First-principles data

crystal	symmetry	theory	hole effective mass in the heaviest direction [m0]	separation ΔE between the top valence band and the next lower band at the hole band edge [eV]	smallest splitting between the lowest and next conduction bands near the conduction band minimum [eV]	closest approach in energy of the top valence band to the next lower band around the VBM [eV]	measured
manganese telluride	#194	r2SCAN+rVV10	0.67	0.00	0.22	0.00	MnTe (hexagonal, P63/mmc): hole mass = 0.35 m_e (single crystal, 2.5e+17 carriers per cm³, 100 K, p-type, from thermopower and resistivity)